Calculated properties

We ran DD-r2SCAN on Os on the Si site (Os_Si) in quartz (silicon(IV) oxide) (space group P3221, #154) (μ_tot(q = +1) = 1 μB, μ_tot(q = 0) = 0 μB) (remark: the spin is unsure; such values missed their lab check) and found that its ΔE_rel at q = +1, initial geometry q = 0 is 1.19 eV, its electron–phonon coupling strength (Huang–Rhys factor) in charge state +1, from the geometry of charge state 0 is 40, its effective phonon energy at charge +1, +1/0 configuration coordinate is 23 meV, its ΔE_rel at q = 0, initial geometry q = +1 is 1.23 eV, its electron–phonon coupling strength (Huang–Rhys factor) in charge state 0, from the geometry of charge state +1 is 34 and its effective phonon energy at charge 0, +1/0 configuration coordinate is 28 meV. We ran HISS on S on the O site (S_O) in bixbyite diindium trioxide (space group Ia-3, #206) (μ_tot(q = +6) = 0 μB, μ_tot(q = +5) = 1 μB) (remark: it has rearranged away from the named sites; the same atoms are lower as another defect; one charge is never the lowest (negative U); an unsure charge correction; such values missed their lab check) and found that its ΔE_rel at q = +6, initial geometry q = +5 is 3.78 eV. When Al on the Hf site (Al_Hf) in monoclinic hafnium(IV) oxide (space group P21/c, #14) (μ_tot(q = +1) = 2 μB, μ_tot(q = 0) = 1 μB) is calculated with r2SCAN (remark: the same atoms are lower as another defect; one charge would lose its carrier to a band; from an extrapolated curve; such values missed their lab check), the ΔE_rel at q = +1, initial geometry q = 0 is 0.54 eV and the electron–phonon coupling strength (Huang–Rhys factor) in charge state +1, from the geometry of charge state 0 is 15. We ran HSE06 on a vanadium interstitial defect in diamond cubic elemental silicon (μ_tot(q = +2) = 3 μB, μ_tot(q = +1) = 4 μB) (remark: this level is far from its measurements; such values missed their lab check) and found that its ΔE_rel at q = +2, initial geometry q = +1 is 0.02 eV, its electron–phonon coupling strength (Huang–Rhys factor) in charge state +2, from the geometry of charge state +1 is 0.54, its effective phonon energy at charge +2, +2/+1 configuration coordinate is 31 meV, its ΔE_rel at q = +1, initial geometry q = +2 is 0.02 eV, its electron–phonon coupling strength (Huang–Rhys factor) in charge state +1, from the geometry of charge state +2 is 0.54 and its effective phonon energy at charge +1, +2/+1 configuration coordinate is 31 meV. We ran DD-r2SCAN on the vacancy–H complex (V_O–H_i) in B4 zinc monoxide (total spin moment of 1 μB in the +2 charge state and 0 μB in the +1 charge state, with a metastable structure in the +1 charge state) (remark: one charge is never the lowest (negative U); the pair isn't bound at some charges; such values missed their lab check) and found that its ΔE_rel at q = +2, initial geometry q = +1 is 1.17 eV, its electron–phonon coupling strength (Huang–Rhys factor) in charge state +2, from the geometry of charge state +1 is 72, its effective phonon energy at charge +2, +2/+1 configuration coordinate is 14 meV, its ΔE_rel at q = +1, initial geometry q = +2 is 1.17 eV, its electron–phonon coupling strength (Huang–Rhys factor) in charge state +1, from the geometry of charge state +2 is 56 and its effective phonon energy at charge +1, +2/+1 configuration coordinate is 18 meV. When N on Al's site in wurtzite AlN (space group P63mc) (net spin 2 μB at charge -2 and 1 μB at charge -3, in a metastable form at charge -3) is calculated with HISS (remark: such values missed their lab check), the ΔE_rel at q = -2, initial geometry q = -3 is 1.48 eV, the electron–phonon coupling strength (Huang–Rhys factor) in charge state -2, from the geometry of charge state -3 is 38, the effective phonon energy at charge -2, -2/-3 configuration coordinate is 35 meV, the ΔE_rel at q = -3, initial geometry q = -2 is 1.76 eV, the electron–phonon coupling strength (Huang–Rhys factor) in charge state -3, from the geometry of charge state -2 is 24 and the effective phonon energy at charge -3, -2/-3 configuration coordinate is 71 meV. We ran HSE06 on interstitial O (O_i) in InGaZnO4 (indium gallium zinc oxide) (space group P2/m, #10) (cation-ordered structure, total magnetic moment 1 μB for q = -1 and 0 μB for q = -2) (remark: one charge is never the lowest (negative U); such values missed their lab check) and found that its ΔE_rel at q = -1, initial geometry q = -2 is 1.25 eV, its electron–phonon coupling strength (Huang–Rhys factor) in charge state -1, from the geometry of charge state -2 is 43, its effective phonon energy at charge -1, -1/-2 configuration coordinate is 25 meV, its ΔE_rel at q = -2, initial geometry q = -1 is 1.78 eV, its electron–phonon coupling strength (Huang–Rhys factor) in charge state -2, from the geometry of charge state -1 is 57 and its effective phonon energy at charge -2, -1/-2 configuration coordinate is 28 meV. We ran HISS on a W interstitial defect (W_i) in wurtzite gallium mononitride (total spin moment of 1 μB in the +3 charge state and 2 μB in the +2 charge state, with a metastable structure in the +2 charge state) (remark: such values missed their lab check) and found that its ΔE_rel at q = +3, initial geometry q = +2 is 0.85 eV, its electron–phonon coupling strength (Huang–Rhys factor) in charge state +3, from the geometry of charge state +2 is 41, its effective phonon energy at charge +3, +3/+2 configuration coordinate is 18 meV, its ΔE_rel at q = +2, initial geometry q = +3 is 0.71 eV, its electron–phonon coupling strength (Huang–Rhys factor) in charge state +2, from the geometry of charge state +3 is 36 and its effective phonon energy at charge +2, +3/+2 configuration coordinate is 16 meV. We ran HISS on P on Si's site in β-Si3N4 (space group P63/m) (net spin 1 μB at charge -2 and 0 μB at charge -3) (remark: it has rearranged away from the named sites; one charge is never the lowest (negative U); such values missed their lab check) and found that its ΔE_rel at q = -2, initial geometry q = -3 is 1.45 eV, its electron–phonon coupling strength (Huang–Rhys factor) in charge state -2, from the geometry of charge state -3 is 28, its effective phonon energy at charge -2, -2/-3 configuration coordinate is 46 meV, its ΔE_rel at q = -3, initial geometry q = -2 is 1.34 eV, its electron–phonon coupling strength (Huang–Rhys factor) in charge state -3, from the geometry of charge state -2 is 23 and its effective phonon energy at charge -3, -2/-3 configuration coordinate is 54 meV. We ran r2SCAN+rVV10 with HSE06 band edges on a Cl interstitial defect (Cl_i) in AlIn3As4 (space group P-43m, #215) (alloy with an ordered atomic arrangement) (remark: a lower state may be missing; unreliable, as a larger cell changes the relaxation energy greatly) and found that its Franck-Condon shift dFC for capture of a hole by a center of charge -1 is 0.79 eV. When Te on the O site (Te_O) in beta-gallium sesquioxide (space group C2/m, #12) (O site with 3 Ga ligands, mean bond length 1.91 Å, net spin moment 0 μB when the charge is +6 and 1 μB when it is +5, metastable geometry at charge +6) is calculated with DD-r2SCAN (remark: it has rearranged away from the named sites; the same atoms are lower as another defect; one charge is never the lowest (negative U); an unsure charge correction; such values missed their lab check), the ΔE_rel at q = +6, initial geometry q = +5 is 2.06 eV, the electron–phonon coupling strength (Huang–Rhys factor) in charge state +6, from the geometry of charge state +5 is 44, the effective phonon energy at charge +6, +6/+5 configuration coordinate is 44 meV, the ΔE_rel at q = +5, initial geometry q = +6 is 1.77 eV, the electron–phonon coupling strength (Huang–Rhys factor) in charge state +5, from the geometry of charge state +6 is 51 and the effective phonon energy at charge +5, +6/+5 configuration coordinate is 31 meV. We ran DD-r2SCAN on Co on the Si site (Co_Si) in 4H-carborundum (at a hexagonal (h) Si lattice site, total spin moment 0 μB in the +1 charge state and 1 μB in the 0 charge state) (remark: a lower electronic state was found; such values missed their lab check) and found that its ΔE_rel at q = +1, initial geometry q = 0 is 0.44 eV, its electron–phonon coupling strength (Huang–Rhys factor) in charge state +1, from the geometry of charge state 0 is 6.4, its effective phonon energy at charge +1, +1/0 configuration coordinate is 63 meV, its ΔE_rel at q = 0, initial geometry q = +1 is 0.43 eV, its electron–phonon coupling strength (Huang–Rhys factor) in charge state 0, from the geometry of charge state +1 is 6.4 and its effective phonon energy at charge 0, +1/0 configuration coordinate is 60 meV. When Cr on the Al site (Cr_Al) in sapphire (aluminum(III) oxide) (μ_tot(q = +1) = 2 μB, μ_tot(q = 0) = 3 μB) is calculated with HSE06 (remark: such values missed their lab check), the ΔE_rel at q = +1, initial geometry q = 0 is 1.09 eV, the electron–phonon coupling strength (Huang–Rhys factor) in charge state +1, from the geometry of charge state 0 is 12, the effective phonon energy at charge +1, +1/0 configuration coordinate is 83 meV, the ΔE_rel at q = 0, initial geometry q = +1 is 1.16 eV, the electron–phonon coupling strength (Huang–Rhys factor) in charge state 0, from the geometry of charge state +1 is 13 and the effective phonon energy at charge 0, +1/0 configuration coordinate is 84 meV. We ran HISS on Hg on the Zr site (Hg_Zr) in monoclinic zirconium(IV) oxide (total spin moment of 0 μB in the 0 charge state and 1 μB in the -1 charge state, with a metastable structure in the -1 charge state) (remark: one charge is never the lowest (negative U); such values missed their lab check) and found that its ΔE_rel at q = 0, initial geometry q = -1 is 1.63 eV, its electron–phonon coupling strength (Huang–Rhys factor) in charge state 0, from the geometry of charge state -1 is 91, its effective phonon energy at charge 0, 0/-1 configuration coordinate is 15 meV, its ΔE_rel at q = -1, initial geometry q = 0 is 1.35 eV, its electron–phonon coupling strength (Huang–Rhys factor) in charge state -1, from the geometry of charge state 0 is 80 and its effective phonon energy at charge -1, 0/-1 configuration coordinate is 14 meV. We ran HISS on substitutional Fe (Fe_Ge) in diamond-cubic germanium (μ_tot(q = -1) = 5 μB, μ_tot(q = -2) = 4 μB) (remark: such values missed their lab check) and found that its ΔE_rel at q = -1, initial geometry q = -2 is 0.03 eV, its electron–phonon coupling strength (Huang–Rhys factor) in charge state -1, from the geometry of charge state -2 is 1.7, its effective phonon energy at charge -1, -1/-2 configuration coordinate is 20 meV, its ΔE_rel at q = -2, initial geometry q = -1 is 0.03 eV, its electron–phonon coupling strength (Huang–Rhys factor) in charge state -2, from the geometry of charge state -1 is 1.7 and its effective phonon energy at charge -2, -1/-2 configuration coordinate is 20 meV. When Au on the In site (Au_In) in zinc-blende indium monophosphide (μ_tot(q = 0) = 2 μB, μ_tot(q = -1) = 1 μB) is calculated with HSE06 (remark: the spin is unsure; such values missed their lab check), the ΔE_rel at q = 0, initial geometry q = -1 is 0.14 eV, the electron–phonon coupling strength (Huang–Rhys factor) in charge state 0, from the geometry of charge state -1 is 11, the effective phonon energy at charge 0, 0/-1 configuration coordinate is 11 meV, the ΔE_rel at q = -1, initial geometry q = 0 is 0.14 eV, the electron–phonon coupling strength (Huang–Rhys factor) in charge state -1, from the geometry of charge state 0 is 11 and the effective phonon energy at charge -1, 0/-1 configuration coordinate is 11 meV.